{"formula": "rhombohedral Mn₃PS₈", "sg": "No. 166", "xc": "r2SCAN+rVV10", "remark": "without LO-TO splitting", "maximum zone-center phonon frequency (no LO-TO splitting) [cm^-1]": 427}
{"formula": "monoclinic CaTaO₂N (calcium tantalum oxynitride)", "sg": "No. 14", "xc": "r²SCAN", "remark": "has imaginary modes; without LO-TO splitting", "maximum zone-center phonon frequency (no LO-TO splitting) [cm^-1]": 928}
{"formula": "double perovskite Y₂NiRuO₆", "xc": "r2SCAN+U", "remark": "without LO-TO splitting", "maximum zone-center phonon frequency (no LO-TO splitting) [cm^-1]": 665}
{"formula": "uvarovite (Ca₃Cr₂Si₃O₁₂)", "xc": "r2SCAN+U", "remark": "without LO-TO splitting", "maximum zone-center phonon frequency (no LO-TO splitting) [cm^-1]": 1002}
{"formula": "monoclinic Ba(O₂)₂ (barium superoxide)", "sg": "No. 15", "xc": "r²SCAN", "remark": "has imaginary modes; without LO-TO splitting", "maximum zone-center phonon frequency (no LO-TO splitting) [cm^-1]": 1260}
{"formula": "monoclinic Sr₂Pt(OH)₈", "sg": "No. 14", "xc": "r²SCAN", "remark": "without LO-TO splitting", "maximum zone-center phonon frequency (no LO-TO splitting) [cm^-1]": 3762}
{"formula": "rhombohedral CdCrF₆", "sg": "No. 148", "xc": "r2SCAN+U", "remark": "without LO-TO splitting", "maximum zone-center phonon frequency (no LO-TO splitting) [cm^-1]": 630}
{"formula": "tetragonal Sc₂Ni₂Sn", "sg": "No. 127", "xc": "r²SCAN", "remark": "without LO-TO splitting", "maximum zone-center phonon frequency (no LO-TO splitting) [cm^-1]": 238}
{"formula": "monoclinic MnSb₂N₄H₈S₄", "sg": "No. 15", "xc": "r2SCAN+rVV10", "remark": "without LO-TO splitting", "maximum zone-center phonon frequency (no LO-TO splitting) [cm^-1]": 3421}
{"formula": "monoclinic CaLaFeMoO₆", "sg": "No. 7", "xc": "r2SCAN+U", "remark": "without LO-TO splitting", "maximum zone-center phonon frequency (no LO-TO splitting) [cm^-1]": 710}
{"formula": "monoclinic Ba₂Sb₂O₅", "sg": "No. 14", "xc": "r²SCAN", "remark": "without LO-TO splitting", "maximum zone-center phonon frequency (no LO-TO splitting) [cm^-1]": 657}
{"formula": "monoclinic Ca₅MnP₄", "sg": "No. 8", "xc": "r²SCAN", "remark": "without LO-TO splitting", "maximum zone-center phonon frequency (no LO-TO splitting) [cm^-1]": 354}
{"formula": "rhombohedral ScCr(BO₃)₂", "sg": "No. 148", "xc": "r2SCAN+U", "remark": "without LO-TO splitting", "maximum zone-center phonon frequency (no LO-TO splitting) [cm^-1]": 1247}
{"formula": "monoclinic SrPd(SeO₃)₂", "sg": "No. 15", "xc": "r²SCAN", "remark": "without LO-TO splitting", "maximum zone-center phonon frequency (no LO-TO splitting) [cm^-1]": 860}
{"formula": "orthorhombic CaYCuTe₂Se", "sg": "No. 63", "xc": "r2SCAN+rVV10", "remark": "without LO-TO splitting", "maximum zone-center phonon frequency (no LO-TO splitting) [cm^-1]": 194}
{"formula": "triclinic KSmHP₃O₁₀", "sg": "No. 2", "xc": "r²SCAN", "remark": "without LO-TO splitting", "maximum zone-center phonon frequency (no LO-TO splitting) [cm^-1]": 2799}